| Compound | Symmetry | Method | Result |
|---|---|---|---|
| C4H11NO3S | P21/c, no. 14 | r2SCAN + SOC | spin splitting of the valence band 0.00 meV; α (VB spin splitting) 0.00 eV Å; spin splitting ΔCB 0.00 meV; CB spin-splitting coefficient α 0.00 eV Å |
| KLi6UO6 | R-3m | r2SCAN+U | elastic constant C11 157 GPa; elastic constant C12 69.7 GPa; elastic constant C13 43.8 GPa; elastic constant C33 189 GPa; elastic constant C44 41.7 GPa; elastic constant C14 18.4 GPa |
| Mg1 P4 Si2 Sr1 | I-4, no. 82 | r2SCAN | in-plane electron effective mass m*ab 0.31 m_0; electron effective mass along [001] 1.5 m_0 |
| Ge1 Os1 Sc1 | P-62m, no. 189 | r2SCAN | imaginary dielectric function ε2 (interband only) at 0.5 eV 6.5; imaginary dielectric function ε2 (interband only) at 0.75 eV 4.5; imaginary dielectric function ε2 (interband only) at 1 eV 5.5; imaginary dielectric function ε2 (interband only) at 1.25 eV 20; imaginary dielectric function ε2 (interband only) at 1.5 eV 17; imaginary dielectric function ε2 (interband only) at 2 eV 24 |
| wurtzite MgTe | P63mc | r2SCAN+rVV10 shifted to the HSE06 gap | long-wavelength refractive index 2.27; electronic part of the relative permittivity (εel) 5.17; index of refraction at 589 nm 2.41; long-wavelength birefringence 0.017; birefringence Δn at 589 nm 0.022; Abbe coefficient 13 |
| Mo1 O8 V2 | Cm, no. 8 | r2SCAN+rVV10 | mean Bader charge on vanadium atoms 2.33 e; mean Bader charge on molybdenum atoms 2.90 e; mean Bader charge on oxygen atoms -0.94 e |
| KN3O4 | P21/c | r2SCAN + SOC | spin splitting of the valence band 0.00 meV; α (VB spin splitting) 0.00 eV Å; spin splitting ΔCB 0.00 meV; CB spin-splitting coefficient α 0.00 eV Å |
| Sc4PtGa3 | P4/mmm | r2SCAN | calculated band gap 0.00 eV |